{"compound": "PbSnSe₂", "space_group": "P4/mmm, tetragonal", "system": "(001) plane strained biaxially by +1.6%", "method": "PET-OMAD-S (machine-learned potential)", "strain-induced change in total energy [meV atom⁻¹]": 5.484, "⟨σ∥⟩ (tension positive) [GPa]": 1.940}